Calculated properties

1. In3P2As (I-4m2): PBEsol Hill shear modulus 30.10 GPa, E_VRH 77.82 GPa, elastic tensor component C11 109.7 GPa, elastic tensor component C12 28.87 GPa, elastic tensor component C13 49.44 GPa